| Compound | Space group | Theory | Calculated band gap [eV] |
|---|---|---|---|
| In3 Mg2 S8 V1 | R-3m | r2SCAN | 0.6 |